Computed values

At the HSEsol level, Cu9Sc2Ca in #12 (remark: doubtful: the k-mesh, or the interpolation on it, may be too coarse) shows a near-Fermi-level density of states (DOS, window half-width ≈ 0.4 eV) of 0.469 states/eV per atom. At the DFT-PBEsol level, a neutral Co-on-Cu antisite in La2CoCuO6 in R-3 (40-atom cell) shows a near-Fermi-level density of states (DOS, window half-width ≈ 0.4 eV) of 0.574 states/eV per atom and a spin polarization near the Fermi level of -70.01 %. At the DFT-PBEsol level, AlGa3Pt4Ca2 in #115 shows a near-Fermi-level density of states (DOS, window half-width ≈ 0.4 eV) of 0.406 states/eV per atom. According to vdW-DF2, Ga3Co2Ti3 in #157 has a near-Fermi-level density of states (DOS, window half-width ≈ 0.4 eV) of 0.613 states/eV per atom. According to DFT-HSE06, carbon replacing boron (C_B) in Pt7Ba3B2 in #12 (1 of 6 replaced) has a near-Fermi-level density of states (DOS, window half-width ≈ 0.4 eV) of 0.241 states/eV per atom. According to TASK, GaRhYCa in #38 has a near-Fermi-level density of states (DOS, window half-width ≈ 0.4 eV) of 0.611 states/eV per atom. At the mBEEF level, hafnium replacing calcium (Hf_Ca) (next to 3 Ca, 1 Mg and 12 Pd) in Pd8MgCa3 in #160 (1 of 12 replaced) shows a near-Fermi-level density of states (DOS, window half-width ≈ 0.4 eV) of 0.582 states/eV per atom. At the DFT-PBEsol level, the neutral strontium self-interstitial (Sr_i) in Sr8Sb5S in #82 (supercell of 28 atoms) shows a near-Fermi-level density of states (DOS, window half-width ≈ 0.4 eV) of 0.021 states/eV per atom. According to DFT-r2SCAN, a neutral vacant copper site (Va_Cu) (6-fold site) in Cu2MgO4 in #74 (supercell of 28 atoms) (remark: doubtful) has a near-Fermi-level density of states (DOS, window half-width ≈ 0.4 eV) of 0.410 states/eV per atom, a spin polarization near the Fermi level of -55.65 %, a net μ_spin per cell of 7.248 μ_B and a largest on-site spin moment of 0.800 μ_B. At the DFT-PBEsol level, V3Se in #223 shows a near-Fermi-level density of states (DOS, window half-width ≈ 0.4 eV) of 0.611 states/eV per atom, an isotropic shear modulus μ (Hill approximation) of 115.5 GPa, a VRH Young's modulus of 291.3 GPa, a C11 of 370.8 GPa, a C12 of 118.9 GPa and a C44 of 109.1 GPa. At the DFT-HSE06 level, neutral platinum on the germanium site (Pt_Ge) in ordered Pt2Ge0.5Si0.5 in #123 (supercell of 24 atoms) shows a near-Fermi-level density of states (DOS, window half-width ≈ 0.4 eV) of 0.297 states/eV per atom. At the optB88-vdW level, Cr5MgSe8 in #216 (remark: doubtful: the average over energy may be far from the value at the Fermi level itself, and can even change the other way) shows a near-Fermi-level density of states (DOS, window half-width ≈ 0.4 eV) of 0.304 states/eV per atom.